Q: What does LDA give for scandium gallium oxide (ScGaO3) in C2/m?
A: The theoretical band gap is 3.91 eV.